Relaxed structures from a DFT study of Si on Hf's site near the interface of HfO2 on Si(001)

They can include metastable forms and reference structures, such as a clean host or a free molecule. Learned potentials proposed many of the starting structures, and made any amorphous part.

A periodic cell (H8Hf77O180Si209), relaxed in HSE06:
474
Lattice="10.8885 10.8885 0 -10.8885 10.8885 0 -0.3885 -0.5417 31.6355" pbc="T T T"
O 1.347 20.248 0.146
O 1.318 9.356 0.17
O 1.175 4.136 0.313
O 1.136 15.015 0.319
Si -3.24 8.401 0.42
Si 7.489 8.483 0.436
O 6.464 9.748 0.42
Si 0.155 10.49 0.411
Si -5.51 10.719 0.438
Si 0.173 21.376 0.366
Si 2.402 3.078 0.559
Si 5.259 10.828 0.582
Si 2.364 13.963 0.594
Si -0.025 5.191 0.671
Si 2.377 8.245 0.739
Si -5.065 15.857 0.719
Si 5.827 15.91 0.734
Si -0.04 16.099 0.655
Si 2.396 19.121 0.704
Si -3.453 14.078 0.767
Si 7.427 14.111 0.777
Si 9.318 9.492 1.647
Si 1.224 1.317 1.676
Si -1.561 9.499 1.719
Si 1.199 12.211 1.717
Si 3.964 4.117 1.934
Si -4.192 6.819 1.929
Si 6.649 6.805 1.9
Si -6.961 9.522 1.885
Si -4.362 12.237 1.867
Si 6.48 12.33 1.931
Si -1.609 14.954 1.94
Si 3.953 15.036 1.928
Si -1.599 4.052 1.953
Si 1.124 6.757 1.989
Si 3.85 9.546 1.964
Si 1.121 17.66 1.971
Si -2.88 10.888 3.133
Si 7.992 10.896 3.088
Si -0.171 2.612 3.15
Si -5.615 8.148 3.247
Si 5.245 8.145 3.248
Si -0.27 8.169 3.227
Si -8.349 10.92 3.18
Si -0.19 13.522 3.163
Si -0.285 19.072 3.189
Si -2.845 5.496 3.327
Si 2.58 5.455 3.285
Si 2.49 10.939 3.25
Si -5.682 13.565 3.295
Si 5.181 13.637 3.348
Si -2.87 16.39 3.304
Si 2.569 16.362 3.28
Si 1.182 4.025 4.532
Si -4.232 9.536 4.541
Si 6.654 9.538 4.515
Si 9.336 12.2 4.535
Si 1.178 14.929 4.535
Si 1.139 20.43 4.515
Si 3.892 6.821 4.644
Si 1.121 9.539 4.566
Si -7.029 12.223 4.633
Si -1.552 12.217 4.56
Si -4.278 14.972 4.583
Si 6.615 15.002 4.618
Si 3.897 17.72 4.635
Si -1.516 6.827 4.68
Si 3.848 12.247 4.657
Si -1.526 17.723 4.651
Si -0.137 5.409 5.935
Si 2.499 8.183 5.942
Si 7.967 8.194 5.944
Si -5.611 10.865 5.925
Si 5.279 10.867 5.915
Si 10.683 10.868 5.924
Si -2.905 13.599 5.919
Si 7.992 13.591 5.91
Si -0.149 16.312 5.925
Si 2.498 19.08 5.924
Si 2.51 2.71 5.961
Si 5.252 5.431 5.964
Si -2.917 8.191 5.964
Si -0.22 10.874 5.954
Si 2.498 13.616 5.978
Si 5.251 16.343 5.982
Si 1.147 1.344 7.289
Si -1.531 4.062 7.267
Si 3.886 4.068 7.319
Si -4.271 6.824 7.309
Si 1.189 6.783 7.316
Si 6.62 6.814 7.288
Si -6.994 9.519 7.274
Si -1.561 9.523 7.335
Si 3.901 9.52 7.272
Si 9.337 9.521 7.313
Si -4.265 12.237 7.293
Si 1.143 12.24 7.303
Si 6.628 12.234 7.286
Si -1.534 14.961 7.266
Si 3.884 14.969 7.326
Si 1.186 17.68 7.304
Si -0.191 2.713 8.649
Si -2.886 5.441 8.612
Si 5.242 8.151 8.643
Si -8.353 10.88 8.62
Si 2.539 10.881 8.619
Si -2.888 16.335 8.612
Si 2.544 5.431 8.694
Si -0.194 8.141 8.666
Si -5.653 8.159 8.655
Si -2.922 10.882 8.687
Si 7.975 10.878 8.674
Si -5.629 13.589 8.663
Si -0.197 13.61 8.654
Si 5.262 13.589 8.656
Si 2.538 16.33 8.693
Si -0.194 19.033 8.66
Si -1.541 1.363 10.011
Si -4.243 4.094 9.968
Si 1.166 4.053 10.032
Si -6.97 6.794 10.04
Si -1.548 6.765 10.02
Si 3.923 6.791 10.035
Si -9.69 9.513 9.982
Si -4.307 9.51 10.026
Si 1.201 9.513 9.981
Si 6.589 9.504 10.014
Si -7.017 12.222 10.005
Si 3.876 12.223 10.002
Si -1.543 12.256 10.016
Si 1.164 14.949 10.033
Si -4.243 14.986 9.969
Si -1.547 17.658 10.018
Si -0.146 0 11.332
Si -2.886 2.762 11.339
Si -0.145 10.89 11.329
Si -2.887 13.655 11.343
Si 2.528 2.684 11.39
Si -5.596 5.407 11.37
Si -0.18 5.418 11.4
Si 5.293 5.408 11.372
Si -2.958 8.1 11.352
Si 7.933 8.101 11.352
Si -8.343 8.165 11.364
Si 2.548 8.163 11.36
Si -5.681 10.867 11.383
Si 5.214 10.863 11.373
Si 2.529 13.575 11.384
Si -0.181 16.312 11.402
Si -1.544 9.499 12.574
Si 9.344 9.499 12.578
Si -4.319 12.328 12.616
Si 6.571 12.324 12.614
Si 3.927 4.037 12.709
Si 1.232 6.774 12.712
Si 3.926 14.925 12.707
Si 1.231 17.666 12.718
Si 1.18 1.329 12.784
Si -1.536 4.066 12.784
Si -4.275 6.738 12.794
Si 6.615 6.739 12.794
Si -7.022 9.495 12.785
Si 3.871 9.494 12.779
Si 1.182 12.219 12.779
Si -1.536 14.959 12.786
Si -2.911 10.94 13.791
Si 7.978 10.941 13.796
Si -0.209 8.15 13.941
Si -0.209 19.042 13.948
Si 2.636 5.414 14.08
Si -5.681 8.09 14.13
Si 5.208 8.091 14.128
Si -5.628 13.592 14.118
Si 5.257 13.589 14.116
Si 2.64 16.304 14.081
Si -0.14 2.73 14.158
Si -2.903 5.378 14.191
Si -8.361 10.865 14.186
Si 2.529 10.865 14.18
Si -0.136 13.62 14.154
Si -2.902 16.27 14.194
Si -4.219 9.601 15.132
Si 6.668 9.601 15.132
Si -1.655 1.322 15.291
Si -1.654 12.213 15.282
Si -1.429 6.771 15.393
Si -9.782 9.423 15.417
Si 1.109 9.419 15.407
Si -1.43 17.662 15.397
Si 1.3 4.095 15.496
Si -6.932 12.198 15.54
Si 3.952 12.197 15.543
Si 1.303 14.985 15.496
Si -4.304 4.026 15.579
Si -6.972 6.721 15.621
Si 3.915 6.72 15.615
Si -4.303 14.92 15.583
Si 8.094 8.348 16.415
Si -2.786 8.351 16.412
Si -0.574 10.596 16.538
Si 1.976 7.615 16.63
Si 10.309 10.595 16.555
Si 1.975 18.504 16.633
Si 0.326 5.863 16.698
Si -5.34 10.884 16.729
Si 5.54 10.877 16.73
Si 0.326 16.752 16.697
Si -3.214 13.187 16.756
Si 7.666 13.182 16.758
Si 2.904 2.963 16.869
Si 2.907 13.859 16.874
Si 5.134 5.199 17.091
Si 5.145 16.091 17.091
O -1.722 9.489 17.182
O 9.156 9.49 17.183
O 6.949 7.641 17.283
O -3.912 7.669 17.319
O -4.259 12.008 17.294
O 6.616 12.007 17.3
O 4.022 4.014 17.545
O 4.033 14.904 17.558
O -5.883 9.913 17.947
O 4.992 9.9 17.942
H -2.518 13.725 17.95
O -0.309 0.399 18.023
H -2.533 2.84 17.952
H 2.178 8.044 18.031
O -0.297 11.293 18.003
H 2.172 18.931 18.035
O 2.336 2.302 18.248
O -0.03 5.404 18.203
O -0.021 16.282 18.2
O 2.35 13.22 18.272
O -5.139 5.747 18.512
O 5.726 5.747 18.518
Hf -4.89 7.993 19.04
Hf 5.992 7.971 19.019
Hf -1.648 10.205 19.297
Hf 9.215 10.209 19.311
Hf 1.006 1.377 19.444
O -3.141 8.946 19.419
O 7.744 8.918 19.357
Hf 1.004 12.256 19.436
O -6.959 7.894 19.549
O -9.192 10.292 19.522
O 1.687 10.277 19.514
O 3.923 7.885 19.566
Hf -7.19 9.997 19.69
Hf 3.692 9.983 19.691
O -0.308 2.815 19.78
O -0.314 13.691 19.769
O -2.304 16.986 19.824
O -2.294 6.125 19.861
O -2.795 11.747 19.894
O 8.078 11.774 19.879
O 4.306 11.953 19.919
Hf -0.762 15.707 19.945
Hf -0.764 4.83 19.952
O -6.547 11.946 19.952
O -4.899 13.885 20.041
O 5.963 13.886 20.04
Hf -6.928 14.052 20.223
Hf 3.918 14.063 20.161
O -0.759 8.721 20.296
O -0.743 19.61 20.263
Hf -4.04 4.949 20.449
O 2.503 4.553 20.489
O 2.485 15.455 20.455
Hf -4.038 15.821 20.453
O -2.378 3.751 20.639
O -5.374 9.717 20.601
O 5.526 9.745 20.593
O -4.347 7.104 20.745
O 6.544 7.112 20.739
Hf 6.229 11.842 20.741
O -2.366 14.633 20.654
O -0.39 0.357 20.772
O -0.387 11.239 20.763
Hf -4.633 11.778 20.782
O -8.78 12.862 21.046
O 2.079 12.851 21.045
O 4.824 15.944 21.018
O 4.837 5.044 21.06
Hf 3.349 6.6 21.129
Hf 3.34 17.5 21.094
Hf -2.459 18.703 21.149
Hf -2.479 7.824 21.19
Hf -1.661 1.986 21.372
Hf -1.66 12.872 21.373
O 0.351 5.251 21.533
Hf 0.858 9.544 21.463
Hf -10.016 9.553 21.45
O 0.358 16.118 21.527
O 1.532 18.507 21.529
O 1.526 7.615 21.582
O -7.924 10.053 21.614
O 2.938 10.054 21.611
O 7.755 9.778 21.803
O -3.248 9.84 21.903
O -3.551 12.803 22.195
O 7.334 12.801 22.185
O -6.811 13.754 22.245
O 3.99 13.807 22.202
Hf 1.673 3.793 22.281
O -6.448 7.644 22.302
O 4.44 7.657 22.291
Hf 1.691 14.674 22.278
O -1.747 6.304 22.438
O -1.722 17.201 22.403
O -3.987 4.911 22.5
O -3.961 15.798 22.497
O -0.204 2.801 22.551
O -5.616 11.333 22.639
O 5.235 11.376 22.594
O -0.202 13.674 22.561
Hf -5.169 9.077 22.745
Hf 5.765 9.073 22.679
Hf -7.662 11.738 22.721
Hf 3.207 11.737 22.701
O -0.716 8.684 22.835
O -0.657 19.577 22.808
O 3.056 5.426 22.93
O 3.028 16.359 22.883
Hf 0.163 6.722 23.003
Hf 0.186 17.619 22.964
O 7.456 7.918 23.25
O -9.783 10.615 23.249
Hf -5.845 15.411 23.232
Hf 4.994 15.446 23.169
O -3.46 7.92 23.268
O 1.04 10.597 23.255
O -1.656 11.626 23.419
O 9.26 11.644 23.405
O 2.064 2.24 23.659
Hf -2.258 9.72 23.731
Hf 8.667 9.731 23.68
O 2.057 13.106 23.674
Hf -3.017 16.865 24.017
Hf 0.247 1.453 24.076
O 0.884 5.008 24.062
Hf -3.033 5.954 24.051
Hf 0.225 12.332 24.085
Hf 6.791 12.339 24.091
Hf -4.065 12.374 24.116
O 0.904 15.904 24.051
O 6.749 10.327 24.223
O 1.626 7.696 24.348
O 1.659 18.616 24.296
O -4.186 10.35 24.442
O -4.867 14.137 24.432
O 5.829 14.066 24.359
O 5.772 6.005 24.496
O -7.522 10.626 24.466
O 3.266 10.61 24.455
O -5.119 5.938 24.551
O -5.879 8.561 24.744
O 4.962 8.588 24.671
O -0.91 17.489 24.817
Hf 2.643 5.976 24.938
O -0.95 6.579 24.854
Hf 2.627 16.92 24.919
O 3.644 15.169 24.967
O 3.709 4.241 25.076
Hf 1.661 9.546 25.249
Hf -9.169 9.569 25.238
O -2.282 15.265 25.227
O -2.369 4.336 25.307
O 0.258 2.813 25.546
O 5.15 12.136 25.54
O -5.712 12.225 25.609
O 0.313 13.706 25.564
O 8.891 9.511 25.672
O -1.987 9.57 25.72
Hf -0.373 4.742 25.782
O 0.739 11.246 25.792
O -10.073 11.276 25.77
O 7.915 12.31 25.803
O -2.868 12.39 25.794
Hf -0.319 15.64 25.76
O -3.2 7.013 25.853
Hf 4.743 10.239 25.865
Hf -6.043 10.265 25.871
O -3.185 17.849 25.881
Hf 5.742 7.328 26.046
Hf -5.169 7.242 26.11
Hf 4.409 13.865 26.158
Hf -6.443 13.903 26.404
O 1.441 5.628 26.53
O -7.182 6.802 26.478
O 3.72 6.822 26.47
O 1.47 16.53 26.535
Hf -1.378 18.596 26.537
Hf -1.443 7.724 26.59
O 6.312 9.286 26.737
O 0.43 19.574 26.674
O 0.38 8.659 26.758
O -7.758 9.475 26.753
O 3.061 9.457 26.787
Hf -3.05 14.19 26.89
O -4.91 15.139 26.926
Hf -3.026 3.094 26.967
O -4.613 9.153 27.039
O 5.95 14.787 26.993
O 2.588 2.685 27.33
Hf -2.826 10.74 27.32
O 2.675 13.506 27.326
Hf 0.527 1.757 27.367
O -1.058 3.311 27.396
Hf 8.011 10.463 27.366
Hf 0.541 12.661 27.361
O -1.069 14.23 27.391
O -0.954 5.929 27.529
O -0.889 16.825 27.507
O -0.985 0.403 27.798
O -6.314 11.182 27.932
O -1.001 11.337 27.874
O 4.534 11.148 27.957
O -4.712 6.639 28.117
Hf 2.356 6.622 28.08
O -3.706 12.588 28.058
Hf 2.428 17.474 28.114
O 6.177 6.989 28.197
O -1.943 8.856 28.23
O 7.278 12.276 28.222
O -1.816 19.72 28.185
O -9.357 11.075 28.54
O 1.493 11.056 28.564
O 3.777 16.04 28.608
O 3.737 5.293 28.658
Hf -0.028 9.679 28.711
O -3.043 15.273 28.73
Hf 0.021 20.579 28.661
O -3.027 4.193 28.794
Hf -7.682 9.883 28.769
Hf 3.168 9.889 28.818
O -6.086 13.84 28.772
Hf -4.986 4.783 28.941
O -9.151 8.397 28.943
Hf -4.982 15.87 28.886
Hf -0.717 4.567 29.044
O 1.723 8.411 29.001
Hf -0.657 15.483 29.023
O 0.618 2.934 29.087
Hf 2.588 3.59 29.149
O 6.763 9.839 29.138
O 0.648 13.819 29.051
O 1.268 5.322 29.178
O -6.426 8.406 29.236
Hf -4.452 8.424 29.16
O -3.909 10.409 29.163
O 4.881 13.696 29.159
Hf 2.644 14.394 29.162
O 1.326 16.177 29.202
Si 6.137 8.302 29.261
O 4.508 8.453 29.341
Hf 5.682 11.891 29.338
Hf -5.197 12.039 29.274
O -3.354 7.382 30.537
O 6.974 7.534 30.482
O -0.654 10.242 30.52
O 10.262 10.247 30.478
O -6.404 10.857 30.644
O 4.424 10.838 30.713
O -5.498 4.994 30.835
O -8.088 13.341 30.776
O 2.721 13.271 30.807
O -5.484 15.722 30.786
O -1.078 5.105 30.911
H -3.612 13.193 30.928
O -1.08 16.02 30.886
H 7.306 13.165 30.968
H 2.685 7.034 31.243
H 2.668 17.889 31.198
O -4.779 9.031 31.624
